With r²SCAN, we obtain for BiGa$_4$In in F$\bar{4}$3m, #216 an ε$_2$ at 0.5 eV excluding the intraband (Drude) term of 211, an ε$_2$ at 0.75 eV excluding the intraband (Drude) term of 132, an ε$_2$ at 1 eV excluding the intraband (Drude) term of 81, an ε$_2$ at 1.25 eV excluding the intraband (Drude) term of 58, an ε$_2$ at 1.5 eV excluding the intraband (Drude) term of 44 and an ε$_2$ at 2 eV excluding the intraband (Drude) term of 18. Calculations on CuHfPt$_2$ in I4/mmm, #139 with r²SCAN yield an ε$_2$ at 0.5 eV excluding the intraband (Drude) term of 1.3, an ε$_2$ at 0.75 eV excluding the intraband (Drude) term of 2.5, an ε$_2$ at 1 eV excluding the intraband (Drude) term of 4.0, an ε$_2$ at 1.25 eV excluding the intraband (Drude) term of 18, an ε$_2$ at 1.5 eV excluding the intraband (Drude) term of 25 and an ε$_2$ at 2 eV excluding the intraband (Drude) term of 21.